First-principles data

When a (100) slab of BiAuPtBaSb (P2_1/m, No. 11) (9.8 Å film) is calculated with r2SCAN+SOC, the vacuum work function is 3.70 eV. We ran HSE06 on a (001) slab of Sn6InRh4 (I-42m, No. 121) (14.5 Å film) and found that its vacuum work function is 4.67 eV. We ran r²SCAN on a (110) slab of ordered In0.5Ga0.5As (Amm2, No. 38) (8.7 Å film) and found that its vacuum work function is 4.37 eV. When a (101) slab of In2Pd4La (I4/mmm, No. 139) (4.4 Å film) is calculated with OFR2, the vacuum work function is 4.31 eV.